DD-PBE0 gives interstitial H in amorphous In-Ge oxide (In:Ge = 5:1) (155-atom sample no. 6, Fermi level at the conduction band minimum, against ½H2) (remark: a learned potential made the glass; the activation energy is too high, to judge by measurements on In-Ga-Zn oxides) a sum of the lowest formation energy and the long-range migration barrier, charge +1 of 0.13 eV.

HSE06 (relaxed in HSE06) gives interstitial H in amorphous In-W oxide (In:W = 14:1) (156-atom sample no. 6, Fermi level at the conduction band minimum, against ½H2) (remark: a learned potential made the glass; the activation energy is too high, to judge by measurements on In-Ga-Zn oxides; the highest saddle's energy is only estimated) a sum of the lowest formation energy and the long-range migration barrier, charge +1 of 0.01 eV.

HSE06 (relaxed in HSE06) predicts that a-In-Si-Zn-O (In:Si:Zn = 3:1:2) containing an H_i defect (145-atom sample no. 3, Fermi level at the conduction band minimum, against ½H2) (remark: a learned potential made the glass; the activation energy is too high, to judge by measurements on In-Ga-Zn oxides) has a sum of the lowest formation energy and the long-range migration barrier, charge +1 of 0.25 eV.

DD-PBE0 predicts that interstitial H in amorphous In-Si-O with an In/Si atomic ratio of 5/1 (mean over samples, Fermi level at the conduction band minimum, against ½H2) (remark: a learned potential made the glass; the activation energy is too high, to judge by measurements on In-Ga-Zn oxides) has a sum of the lowest formation energy and the long-range migration barrier, charge +1 of 0.43 eV.

HSE06 (relaxed in HSE06) predicts that an extra H atom placed interstitially in amorphous In-Ga-Sn-Zn oxide with In:Ga:Sn:Zn = 2:1:1:2 (145-atom sample no. 4, Fermi level at the conduction band minimum, against ½H2) (remark: a learned potential made the glass; the activation energy is too high, to judge by measurements on In-Ga-Zn oxides) has a sum of the lowest formation energy and the long-range migration barrier, charge +1 of 0.07 eV.

HSE06 (relaxed in HSE06) gives a-In-Ga-Zn-O (In:Ga:Zn = 3:1:1) containing an H_i defect (168-atom sample no. 2, Fermi level at the conduction band minimum, against ½H2) (remark: a learned potential made the glass; the activation energy is too high, to judge by measurements) a sum of the lowest formation energy and the long-range migration barrier, charge +1 of -0.01 eV.

r2SCAN gives interstitial H in amorphous In-Mg oxide (In:Mg = 5:1) (145-atom sample no. 1, Fermi level at the conduction band minimum, against ½H2) (remark: a learned potential made the glass; the activation energy is too high, to judge by measurements on In-Ga-Zn oxides) a sum of the lowest formation energy and the long-range migration barrier, charge +1 of -0.16 eV.

HISS gives interstitial H in amorphous In-Ga-Zn oxide (In:Ga:Zn = 1:3:2) (168-atom sample no. 3, Fermi level at the conduction band minimum, against ½H2) (remark: a learned potential made the glass; the activation energy is too high, to judge by measurements) a sum of the lowest formation energy and the long-range migration barrier, charge +1 of 1.07 eV.